Computed values

tetragonal RuRh₂Pt (I-4m2, No. 119), (100) face, 9.5 Å slab
functional: r²SCAN+SOC
work function: 5.19 eV

tetragonal BaIrPtGa₂ (P4/nmm, No. 129), (100) face, 8.7 Å slab
functional: DFT-HSE06
work function: 3.37 eV

TiV2Ir (F-43m), (110) surface, 8.5 Å film
functional: DFT-r2SCAN
work function: 4.61 eV

hexagonal Y₂Ni₂Te (P-6m2, No. 187), (11-20) face, 6.0 Å slab
functional: r²SCAN+rVV10
work function: 3.76 eV

tetragonal FeSb₂O₆ (P4₂/mnm, No. 136), (100) face, 4.7 Å slab
functional: DFT-PBEsol
work function: 6.10 eV

orthorhombic HfTiSi₄ (F222, No. 22), (110) face, 4.2 Å slab
functional: DFT-PBEsol
work function: 3.71 eV

trigonal Co₂NiAl₃ (P3m1, No. 156), (11-20) face, 4.0 Å slab
functional: DFT-HSE06
work function: 4.31 eV

orthorhombic Ni₅Al₃ (Pbam, No. 55), (100) face, 9.9 Å slab
functional: r²SCAN+rVV10
work function: 4.50 eV

monoclinic TaMoS₃Te (P2/m, No. 10), two-dimensional (2D) nanosheet, 1L
functional: rVV10
remark: doubtful
work function: 4.98 eV

orthorhombic Sr₂Au (Pnnm, No. 58), (001) face, 4.5 Å slab
functional: MS-PBEl
work function: 2.66 eV

tetragonal V₃W₂Al (P4/mmm, No. 123), (101) face, 11.7 Å slab
functional: DFT-PBEsol
work function: 3.88 eV

monoclinic PtSeTe (P2₁/m, No. 11), (010) face, 5.9 Å slab
functional: DFT-PBEsol
work function: 5.14 eV

Mn2AlSi (P4/mmm), (110) surface, 4.1 Å film
functional: HISS
work function: 4.42 eV

hexagonal Ba₂LaAg₆ (P6/mmm, No. 191), (10-10) face, 14.4 Å slab
functional: DFT-PBEsol
work function: 2.96 eV

Rh2InSn, (100) film, about 9 Å thick ({110} on the underlying cubic axes), with Fe for the outermost In
functional: DFT-r2SCAN
work function: 4.60 eV

LaRhNiSi2 (P4/nmm), (100) surface, 8.2 Å film
functional: DFT-PBEsol
work function: 4.01 eV

hexagonal La₃RhNi₂Sn₃ (P-62m, No. 189), (10-10) face, 19.2 Å slab
functional: BEEF-vdW
work function: 2.94 eV

rhombohedral Au₆AgSn₈ (R-3, No. 148), (11-20) face, 8.1 Å slab
functional: rev-vdW-DF2
work function: 4.36 eV

Pd₆Zn₂B, thin film exposing the (111) face, around 9 Å in thickness, indices relative to the ordered structure's axes, outermost Pd exchanged for Pt
functional: v2-sregTM
work function: 5.40 eV

hexagonal Ca₂Cu₃Ga (P6₃/mmc, No. 194), (10-10) face, 4.6 Å slab
functional: DFT-HSE06
work function: 2.63 eV

Ag₂HfCl₆, Pb on the Ag site in a sheet, on 1 of 8 sublattice sites
functional: DFT (LDA)
work function: 4.36 eV

rhombohedral MnPt₂Sn₄ (R-3m, No. 166), (10-11) face, 11.1 Å slab
functional: DFT-r2SCAN
work function: 4.31 eV

hexagonal Ti₆Bi₂P (P-62m, No. 189), (10-10) face, 12.5 Å slab
functional: HSEsol+SOC
work function: 4.01 eV

BaMg, thin film exposing the (101) face, ~12 Å thick, outermost Ba replaced by Sr
functional: v2-sregTM
work function: 2.80 eV